HSE06 with spin–orbit coupling predicts that the In₀.₃₇₅Ga₀.₆₂₅As₀.₄₃₇₅P₀.₅₆₂₅/AlAs interface on a (110) GaAs substrate has a conduction band offset of AlAs with respect to In₀.₃₇₅Ga₀.₆₂₅As₀.₄₃₇₅P₀.₅₆₂₅ of 0.0906 eV, a valence band offset of In₀.₃₇₅Ga₀.₆₂₅As₀.₄₃₇₅P₀.₅₆₂₅ with respect to AlAs of 0.392 eV, a computed energy gap of In₀.₃₇₅Ga₀.₆₂₅As₀.₄₃₇₅P₀.₅₆₂₅ of 1.49 eV and a computed energy gap of AlAs of 1.97 eV.